DFT results

Formula; Space group; Case; Functional; Result
CsCl-type YCu; -; -; rSCAN; DOS within ~0.4 eV of EF 0.620 states/eV per atom
diamond-structure Pb; Fd-3m; -; revTPSS; DOS within ~0.4 eV of EF 0.293 states/eV per atom
tetragonal LaRh2NiB; P4/mmm; -; PBEsol; "DOS within ~0.4 eV of EF 0.232 states/eV per atom; maximum zone-centre vibrational frequency of the computational cell 618.7 cm⁻¹"
Ta2VN3; P-62c; -; r²SCAN+SOC; DOS within ~0.4 eV of EF 0.253 states/eV per atom
monoclinic Sc6SbAs2Se3; C2/m; -; HISS+SOC; DOS within ~0.4 eV of EF 0.333 states/eV per atom
Al6N4PAs; P3m1; on the lattice of Ga6N4PAs; MGGAC; DOS within ~0.4 eV of EF 0.042 states/eV per atom
orthorhombic LaCoNiAs2; F222; -; TM; "DOS within ~0.4 eV of EF 0.686 states/eV per atom; spin polarization P close to the Fermi level -33.29 %; largest on-site spin moment 0.896 Bohr magnetons"
HfGe; Pnma; -; r²SCAN; "DOS within ~0.4 eV of EF 0.260 states/eV per atom; maximum zone-centre vibrational frequency of the computational cell 243.2 cm⁻¹"
orthorhombic Hf4Ta4SiGe3; Amm2; -; r²SCAN; DOS within ~0.4 eV of EF 0.421 states/eV per atom
orthorhombic EuMg2Ag; Cmcm; -; PBEsol+U; "DOS within ~0.4 eV of EF 0.536 states/eV per atom; spin polarization P close to the Fermi level 4.06 %; largest on-site spin moment 6.772 Bohr magnetons"
cubic La3AlC; Pm-3m; -; HSE06; DOS within ~0.4 eV of EF 0.502 states/eV per atom
trigonal B5AlN4As2; P3m1; -; PBEsol; DOS within ~0.4 eV of EF 0.110 states/eV per atom
Ti2LiSn; Cmmm; -; rev-vdW-DF2; DOS within ~0.4 eV of EF 1.074 states/eV per atom
ZrPdPt7; Fmm2; -; r²SCAN+SOC; "DOS within ~0.4 eV of EF 0.807 states/eV per atom; ZrPt8–ZrPd8 mixing energy (I4/mmm endmembers as reference) -12.17 meV/atom"
Sc3LaAl8; P3m1; -; HSE06; DOS within ~0.4 eV of EF 0.480 states/eV per atom
monoclinic NiPd4Bi; C2/m; -; BEEF-vdW; DOS within ~0.4 eV of EF 1.080 states/eV per atom